Within DFT-r2SCAN, the 10 O atoms (those within 4 Å of the defect) at an O vacancy (charge +2; the missing O was bonded to 4 In and 1 Zn; nearest metals Zn at 2.3 Å, In at 2.4 Å, In at 2.4 Å, In at 2.5 Å and In at 2.8 Å) in amorphous In-Zn oxide (In:Zn = 2:1) (remark: not checked against measurements; a learned potential made the glass; includes a lasting rearrangement of the glass; without the cell's charged background, about 0.2 eV higher per unit of positive charge) is found to have a mean initial-state O 1s binding-energy shift (relative to the same atoms without the defect) of 0.05 eV.

The 12 O atoms (those within 4 Å of the defect) at interstitial H (charge -1; as H on metal; nearest metals Ga at 1.8 Å, In at 1.9 Å, Ga at 2.6 Å, In at 2.8 Å and Zn at 3.5 Å) in amorphous InGaZnO4 (cooled at 3 K/ps) was studied in DFT-r2SCAN (remark: not checked against measurements; a learned potential made the glass; usually not the lowest form at this charge; includes a lasting rearrangement of the glass; without the cell's charged background, about 0.2 eV higher per unit of positive charge), where its mean initial-state O 1s binding-energy shift (relative to the same atoms without the defect) equals -0.04 eV.

The 11 O atoms (those within 4 Å of the defect) at an O vacancy (charge 0; the missing O was bonded to 1 In and 2 Ga; nearest metals In at 1.3 Å, Ga at 1.6 Å, In at 3.5 Å, Ga at 3.5 Å and Ga at 3.5 Å) in In-Ga-O in the amorphous phase (In:Ga at. ratio 1:1) was studied in DFT-r2SCAN (remark: not checked against measurements; a learned potential made the glass; includes a lasting rearrangement of the glass), where its mean initial-state O 1s binding-energy shift (relative to the same atoms without the defect) equals -0.10 eV.

Within DFT-r2SCAN, the 11 non-hydroxyl O atoms (those within 4 Å of the defect) at interstitial H (charge -1; as a hydroxyl; nearest metals Zn at 2.3 Å, Zn at 2.6 Å, In at 2.7 Å, In at 2.7 Å and In at 3.0 Å) in In-Zn-O in the amorphous phase (In:Zn at. ratio 5:1) (remark: not checked against measurements; a learned potential made the glass; it may ionize in a larger cell; metals trap two of the electrons, and in HSE06 such forms are almost never as stable as charge +1; includes a lasting rearrangement of the glass; without the cell's charged background, about 0.2 eV higher per unit of positive charge) is found to have a mean initial-state O 1s binding-energy shift (relative to the same atoms without the defect) of 0.10 eV.

The 12 O atoms (those within 4 Å of the defect) at an O vacancy holding one H (charge +1; as H on metal; the missing O was bonded to 2 In and 2 Ga; nearest metals Ga at 1.9 Å, In at 2.3 Å, Ga at 2.5 Å, In at 2.8 Å and Ga at 3.6 Å) in amorphous In-Ga-Zn-O (In:Ga:Zn = 2:3:1) was studied in DFT-r2SCAN (remark: not checked against measurements; a learned potential made the glass; without the cell's charged background, about 0.2 eV higher per unit of positive charge), where its mean initial-state O 1s binding-energy shift (relative to the same atoms without the defect) equals 0.15 eV.

Within DFT-r2SCAN, the 11 O atoms (those within 4 Å of the defect) at interstitial H (charge -1; as H on metal; nearest metals Ga at 1.5 Å, Ga at 2.4 Å, Ga at 2.6 Å, Ga at 3.0 Å and Ga at 3.1 Å) in Ga-Zn-O in the amorphous phase (Ga:Zn at. ratio 5:1) (remark: not checked against measurements; a learned potential made the glass; usually not the lowest form at this charge; without the cell's charged background, about 0.2 eV higher per unit of positive charge) is found to have a mean initial-state O 1s binding-energy shift (relative to the same atoms without the defect) of -0.14 eV.

Within DFT-r2SCAN, the 13 non-hydroxyl O atoms (those within 4 Å of the defect) at interstitial H (charge -1; as a hydroxyl; nearest metals Zn at 2.2 Å, Zn at 2.5 Å, Ga at 2.7 Å, Ga at 2.8 Å and Ga at 3.0 Å) in Ga-Zn-O in the amorphous phase (Ga:Zn at. ratio 1:1) (remark: not checked against measurements; a learned potential made the glass; metals trap two of the electrons; without the cell's charged background, about 0.2 eV higher per unit of positive charge) is found to have a mean initial-state O 1s binding-energy shift (relative to the same atoms without the defect) of -0.11 eV.

The 17 non-hydroxyl O atoms (those within 4 Å of the defect) at an O vacancy holding two H (charge +2; as one H on metal and a hydroxyl; the missing O was bonded to 1 Ga and 3 Zn; nearest metals Ga at 1.6 Å, Zn at 2.1 Å, Zn at 2.1 Å, Zn at 2.6 Å and In at 3.4 Å) in amorphous In-Ga-Zn-O (In:Ga:Zn = 1:3:6) was studied in DFT-r2SCAN (remark: not checked against measurements; a learned potential made the glass; without the cell's charged background, about 0.2 eV higher per unit of positive charge), where its mean initial-state O 1s binding-energy shift (relative to the same atoms without the defect) equals 0.22 eV.

Within DFT-r2SCAN, the 11 O atoms (those within 4 Å of the defect) at an O vacancy (charge 0; the missing O was bonded to 4 Zn; nearest metals Zn at 1.6 Å, Zn at 1.7 Å, Zn at 1.7 Å, Zn at 2.0 Å and Zn at 3.1 Å) in Ga-Zn-O in the amorphous phase (Ga:Zn at. ratio 1:5) (remark: not checked against measurements; a learned potential made the glass) is found to have a mean initial-state O 1s binding-energy shift (relative to the same atoms without the defect) of 0.04 eV.

The 14 O atoms (those within 4 Å of the defect) at interstitial H (charge -1; as H on metal; nearest metals Ga at 1.8 Å, In at 2.0 Å, In at 2.7 Å, Ga at 3.2 Å and In at 3.4 Å) in In-Ga-O in the amorphous phase (In:Ga at. ratio 1:2) was studied in DFT-r2SCAN (remark: not checked against measurements; a learned potential made the glass; usually not the lowest form at this charge; without the cell's charged background, about 0.2 eV higher per unit of positive charge), where its mean initial-state O 1s binding-energy shift (relative to the same atoms without the defect) equals -0.18 eV.

The 10 non-hydroxyl O atoms (those within 4 Å of the defect) at interstitial H (charge -1; as a hydroxyl; nearest metals In at 2.6 Å, Ga at 2.6 Å, In at 2.6 Å, In at 2.6 Å and Ga at 2.9 Å) in amorphous In-Ga-Zn-O (In:Ga:Zn = 3:2:1) was studied in DFT-r2SCAN (remark: not checked against measurements; a learned potential made the glass; it may ionize in a larger cell; metals trap two of the electrons, and in HSE06 such forms are almost never as stable as charge +1; without the cell's charged background, about 0.2 eV higher per unit of positive charge), where its mean initial-state O 1s binding-energy shift (relative to the same atoms without the defect) equals -0.12 eV.

Within DFT-r2SCAN, the 12 non-hydroxyl O atoms (those within 4 Å of the defect) at interstitial H (charge +1; as a hydroxyl; nearest metals Zn at 2.2 Å, In at 2.4 Å, In at 2.6 Å, Ga at 2.6 Å and In at 2.9 Å) in amorphous In-Ga-Zn-O (In:Ga:Zn = 3:1:1) (remark: not checked against measurements; a learned potential made the glass; without the cell's charged background, about 0.2 eV higher per unit of positive charge) is found to have a mean initial-state O 1s binding-energy shift (relative to the same atoms without the defect) of 0.16 eV.